Computed values

tetragonal BaMn2Ga2O6 [I-42m, No. 121] | DFT (r2SCAN) | highest spin magnetic moment among all atomic sites 4.490 Bohr magnetons
Hf2Nb2VC5 [R3m], at 4.5 GPa | DFT (PBE) | density of states N(E) averaged over approximately E_F ± 0.2 eV 0.337 states/eV per atom
orthorhombic Pt3Zn3Sb2 [Pmm2, No. 25] | PET-OMAD-S (machine-learned potential) | mean atomic volume 17 A^3/atom
trigonal In2Ga2N3As [P3m1, No. 156], under 3 GPa pressure | GFN1-xTB (tight binding) | mean atomic volume 16 A^3/atom
trigonal Sc3C2I [P-3m1, No. 164] | PET-OMAD-S (machine-learned potential) | C44 62.40 GPa | Poisson's ratio from the Hill-averaged bulk and shear moduli 0.197 | polycrystalline P-wave velocity 6.355 km s⁻¹ | polycrystalline transverse sound velocity 3.905 km s⁻¹ | Θ_D (elastic) 504.9 K
Rb2NaSbCl6 [Fm-3m] | HSEsol | calculated band gap E_g 3.8 eV
monoclinic MnFeNi [Cm, No. 8], ε_[010] = +1.5%, uniaxial | DFT (PBE) | mean atomic volume 11 A^3/atom
Ni | DFT (PBEsol) | bulk modulus 232 GPa [observed: bulk modulus 183 GPa (isothermal)]